Ga3Te2Se, 2D sheet by HSE06@PBE (remark: doubtful) -> ionization energy 5.6 eV
ordered In0.5Al0.5Sb(11-20) slab (R3m, No. 160), 4.5 Å thick layer by DFT-r2SCAN -> ionization energy 5.2 eV
matlockite-type BaFI(100) slab, 6.9 Å thick layer by HSE06@PBE -> ionization energy 5.4 eV
CdP4 (cadmium tetraphosphide) (P21/c, No. 14), (010) surface, 7.7 Å thick layer by DFT-PBEsol (remark: doubtful: the cells may differ in a second way, such as a distortion that only some of them made, so their differences needn't come from the stated change) -> ionization energy 4.8 eV
rhombohedral Bi2Se3 (R-3m), sheet, 3 layers by PBE+rVV10L -> ionization energy 5.5 eV
rhombohedral Bi (R-3m), (11-20) surface, 6.9 Å film by DFT (LDA) -> ionization energy 4.6 eV
ordered Mg0.2Zn0.8S, slab cut parallel to the (11-20) plane, approximately 8 Å thick, indexed in the ordered unit cell, with Se on the outermost S sites by DFT-PBE -> ionization energy 6.0 eV
GaSe (gallium monoselenide), V_Ga⁰ center in a sheet, 64-atom host supercell by DFT (LDA) (remark: doubtful) -> ionization energy 5.9 eV